| Formula | Case | Method | Remark | Result |
|---|---|---|---|---|
| F occupying the oxygen site in amorphous 4:1:1 In-Ga-Zn oxide | averaged over sites, Fermi level at EC, chemical potentials from ½F2 and ½O2 | HSE06 hybrid DFT | a learned potential made the glass; not checked against measurements; the sites that gave a value needn't be typical; some sites trap no further electrons; some of its traps are shallow in r2SCAN, and may ionise in a larger cell | E_form, charge state -1 1.18 eV |
| half-monolayer (2×1) phase of O in triply coordinated sites on Mo(110) | surface Mo atom (bonded to O and 10 Mo, and to Cl of the adsorbate; 1.1 Å below the adsorbate-free surface's top heavy atom; one of 5 alike) beside reacted MoCl5 (split into Cl4Mo (on Mo and O) and Cl (on Mo)), 0.89 nm⁻² coverage | r2SCAN+rVV10 | other products may be lower | Mo–O bond length 2.11 angstrom; shortest Mo–Mo bond 2.59 angstrom; upper end of the Mo–Mo bond-length range 3.22 angstrom; Mo–Cl bond length to the adsorbate 2.67 angstrom |
| gas-phase transition state en route from MoO2I2 and NH3 to the addition product Mo(NH2O)(OH)I2 | reaction path with spin multiplicity 3, step 1 of 2 | ωB97X-D3(BJ) | - | unsigned imaginary frequency νi 1059 cm⁻¹; r_I–H (extra reactant–reactant bond) 2.61 angstrom; MBO(I–H) for the additional bond between reactants 1 and 2 0.14; r_O–N (extra reactant–reactant bond) 1.66 angstrom; MBO(O–N) for the additional bond between reactants 1 and 2 0.64; sum of Hirshfeld charges on the atoms of the first reactant -0.50 e |
| amorphous InGaZnO4 | In atom (bonded to 6 O; 3.73 Å from the defect) at an O vacancy (charge +2; the missing O was bonded to 1 Ga and 2 Zn; nearest metals Zn at 2.0 Å, Zn at 2.0 Å, Ga at 2.6 Å, Ga at 2.9 Å and In at 3.7 Å) | r2SCAN meta-GGA | such values missed their lab check, which had only other elements; a learned potential made the glass; includes a lasting rearrangement of the glass | C_Q(¹¹⁵In) -305 MHz; η (EFG) 0.66 |